DFT results

r²SCAN gives a pair made of an O vacancy defect and a substitutional Mg impurity at the Hf site in m-hafnium oxide (O site in a shell of 4 Hf, mean radius 2.20 Å, charge states -1 and -2 with net moments of 1 μB and 0 μB respectively, the -1 state being metastable) (remark: the host also self-traps holes; such values missed their lab check) an emission bandwidth at 0 K for hole capture by a center of charge -2 of 0.48 eV.
HISS gives Cr on Si's site in 3C-SiC [F-43m] (net spin 1 μB at charge +1 and 2 μB at charge 0) (remark: such values missed their lab check) a full width at half maximum of the emission band at 0 K for electron capture at charge +1 of 0.44 eV.
DD-r²SCAN gives W on C's site in C [Fd-3m] (net spin 1 μB at charge -1 and 0 μB at charge -2, in a metastable form at charge -1) (remark: such values missed their lab check) a full width at half maximum of the emission band at 0 K for electron capture at charge -1 of 0.29 eV and an emission bandwidth at 0 K for hole capture by a center of charge -2 of 0.22 eV.
DD-r²SCAN gives a substitutional Au impurity at the Ga site in zincblende gallium arsenide (spin-polarized, total moment 3 μB at charge state +1 and 2 μB at charge state 0) (remark: the spin is unsure; such values missed their lab check) a full width at half maximum of the emission band at 0 K for electron capture at charge +1 of 0.10 eV.
HISS predicts that Mn on Al's site in alpha-Al2O3 [R-3c] (net spin 3 μB at charge +1 and 4 μB at charge 0) (remark: a lower electronic state was found; such values missed their lab check) has an emission bandwidth at 0 K for hole capture by a center of charge 0 of 0.76 eV.
HISS gives a pair made of an O vacancy defect and a substitutional Sc impurity at the Hf site in HZO [Pc] (2Hf+1Zr-coordinated O site (mean 2.11 Å), net spin polarization 1 μB in the -2 charge state and 0 μB in the -3 charge state, -2 state taken in its metastable configuration) (remark: the pair isn't bound at some charges; the host also self-traps holes; such values missed their lab check) an emission bandwidth at 0 K for hole capture by a center of charge -3 of 0.43 eV.
DD-r²SCAN gives a substitutional Ta impurity at the Ga site in zincblende gallium phosphide [F4̄3m] (spin-polarized, total moment 0 μB at charge state +2 and 1 μB at charge state +1) (remark: such values missed their lab check) a full width at half maximum of the emission band at 0 K for electron capture at charge +2 of 0.15 eV and an emission bandwidth at 0 K for hole capture by a center of charge +1 of 0.15 eV.
DD-r²SCAN predicts that B on Si's site next to S on Si's site in diamond cubic Si [Fd-3m] (net spin 0 μB at charge +1 and 1 μB at charge 0) (remark: such values missed their lab check) has a full width at half maximum of the emission band at 0 K for electron capture at charge +1 of 0.08 eV and an emission bandwidth at 0 K for hole capture by a center of charge 0 of 0.09 eV.
r²SCAN gives a substitutional C impurity at the O site in monoclinic zirconia [P2₁/c] (3-fold Zr-coordinated O site, mean distance 2.09 Å, total magnetic moment 0 μB for q = +4 and 1 μB for q = +3) (remark: it has rearranged away from the named sites; such values missed their lab check) a full width at half maximum of the emission band at 0 K for electron capture at charge +4 of 0.54 eV.
DD-r²SCAN predicts that antisite B on the N sublattice in boron nitride [F4̄3m] (spin-polarized, total moment 2 μB at charge state 0 and 1 μB at charge state -1) (remark: the spin is unsure; such values missed their lab check) has a full width at half maximum of the emission band at 0 K for electron capture at charge 0 of 0.75 eV and an emission bandwidth at 0 K for hole capture by a center of charge -1 of 0.71 eV.
HISS gives a substitutional Zn impurity at the Y site in bixbyite yttrium oxide (6-fold O-coordinated Y site, mean distance 2.28 Å, total magnetic moment 1 μB for q = 0 and 0 μB for q = -1) (remark: the same atoms are lower as another defect; such values missed their lab check) a full width at half maximum of the emission band at 0 K for electron capture at charge 0 of 0.56 eV.
HSE06 gives antisite Al on the As sublattice in B3 aluminum arsenide (spin-polarized, total moment 3 μB at charge state +1 and 2 μB at charge state 0) (remark: such values missed their lab check) an emission bandwidth at 0 K for hole capture by a center of charge 0 of 0.19 eV.
HISS predicts that Os on Ti's site in rutile TiO2 [P42/mnm] (net spin 2 μB at charge 0 and 1 μB at charge -1) (remark: depends on the cell's size; the host also self-traps holes; such values missed their lab check) has an emission bandwidth at 0 K for hole capture by a center of charge -1 of 0.54 eV.
r²SCAN predicts that Hg on Ge's site in rutile GeO2 [P42/mnm] (net spin 1 μB at charge -1 and 0 μB at charge -2) (remark: such values missed their lab check) has an emission bandwidth at 0 K for hole capture by a center of charge -2 of 0.55 eV.